When NiIr₂O₆ (P4₂/mnm, No. 136) is calculated with r²SCAN+U, the NN Ir–O separation is 1.92 Å and the NN Ni–O separation is 1.97 Å.